formula  symmetry  method  remark  enthalpy of mixing ΔH_mix from the I41/amd end members HfGeO4 and HfSnO4 [meV per atom]
Hf2SnGeO8  I-4m2  HSE06  doubtful: it includes the strain energy of another functional's geometry  10.11